Calculated properties

Formula  Space group  System  Theory  Remark  Surface formation energy [J/m^2]
PdCuZnAl  P4mm  (110) surface, 6.4 Å film  LDA  doubtful: it includes the strain energy of another functional's geometry  1.71
Sc2HfGa  P4/mmm  (110) surface, 9.0 Å film  PET-MAD-S 1.6 (machine-learned potential)  -  1.33
NiPo  P63/mmc  (10-10) surface, 3.6 Å film  LDA  -  0.84
Y2IrNi  Fm-3m  (110) surface, 4.8 Å film  BLYP  doubtful: it includes the strain energy of another functional's geometry  0.99
hexagonal Ca₃PtAl₃Sn₂  #189  (101̄0) face, slab thickness = 6.3 Å  r2SCAN+SOC  doubtful: it includes the strain energy of another functional's geometry  0.95
tetragonal RhPt  #141  (110) face, slab thickness = 9.5 Å  HSE12s  doubtful: it includes the strain energy of another functional's geometry  2.27
perovskite BiRhO₃  -  (001) face, slab thickness = 8.0 Å  GGA-PBEsol  -  1.03
Zr8Sn  I4/mmm  (110) surface, 20.4 Å film  r²SCAN  -  1.78
trigonal TiRhZn  #164  (112̄0) face, slab thickness = 6.5 Å  HSE06  doubtful: it includes the strain energy of another functional's geometry  1.76
tetragonal CoAl₃  #136  (100) face, slab thickness = 9.3 Å  OFR2  doubtful: it includes the strain energy of another functional's geometry  2.01
TiMo3  Cmmm  (010) surface, 11.2 Å film  HSE06  doubtful: it includes the strain energy of another functional's geometry  2.88
orthorhombic ordered BaSe₀.₅Te₀.₅  #59  (010) face, slab thickness = 6.8 Å  HSE06  -  0.26
tetragonal SrZn₂As₂  #139  (101) face, slab thickness = 11.5 Å  r²SCAN  -  0.59
hexagonal Y₂LuScO₆  #187  (112̄0) face, slab thickness = 3.6 Å  MACE-MPA-0 (machine-learned potential)  -  0.97
TiVInC  P63mc  (11-20) surface, 6.1 Å film  HSE06  doubtful: it includes the strain energy of another functional's geometry  2.24
orthorhombic SrRhZn  #62  (010) face, slab thickness = 9.0 Å  GGA-PBEsol  -  0.89
HfZrRuRh  F-43m  (110) surface, 6.9 Å film  r²SCAN  -  1.88
Sr2Mn3As2O2  I4/mmm  (100) surface, 7.8 Å film  PET-OMat-S (machine-learned potential)  -  0.28
CdSn3Te4  P4/mmm  (110) surface, 9.3 Å film  HISS  doubtful: it includes the strain energy of another functional's geometry  0.21
YScIn2N4  P21/m  (010) surface, 8.3 Å film  r²SCAN  -  2.20
rhombohedral Hg₃ZnSe₂Te₂  #160  (112̄0) face, slab thickness = 8.8 Å  r2SCAN+rVV10  doubtful: it includes the strain energy of another functional's geometry  0.21
tetragonal Ag₈Sn  #139  (001) face, slab thickness = 6.1 Å  GGA-PBEsol  -  1.03
triclinic CuV₂O₆  #2  (110) face, slab thickness = 12.8 Å  GGA-PBEsol  -  0.73
orthorhombic Y₆Rh₅Cu  #65  (010) face, slab thickness = 21.5 Å  N12  doubtful: it includes the strain energy of another functional's geometry  1.40